DFT results

gaseous Co(CO)2(NO), name: dicarbonyl(nitrosyl)cobalt; binary-encounter-Bethe (BEB) theory on Hartree-Fock orbitals with an ωB97M-V threshold (remark: not checked against measurements; its ionization threshold is unsure; Hartree-Fock's electronic state may differ from DFT's; spin-contaminated); σ_ion (total, electron impact, 50 eV) 8.34 Å²; σ_ion (total, electron impact, 70 eV) 9.63 Å²; σ_ion (total, electron impact, 100 eV) 10.2 Å²; σ_ion (total, electron impact, 200 eV) 9.19 Å²; σ_ion (total, electron impact, 500 eV) 6.07 Å²; σ_ion (total, electron impact, 1000 eV) 3.87 Å²
gaseous Ti(C5Me5)(OMe)3, name: trimethoxo(pentamethylcyclopentadienyl)titanium; binary-encounter-Bethe (BEB) theory on Hartree-Fock orbitals with an ωB97M-V threshold (remark: not checked against measurements; Hartree-Fock's electronic state may differ from DFT's); σ_ion (total, electron impact, 50 eV) 36.3 Å²; σ_ion (total, electron impact, 70 eV) 39.2 Å²; σ_ion (total, electron impact, 100 eV) 38.7 Å²; σ_ion (total, electron impact, 200 eV) 31.4 Å²; σ_ion (total, electron impact, 500 eV) 18.7 Å²; σ_ion (total, electron impact, 1000 eV) 11.4 Å²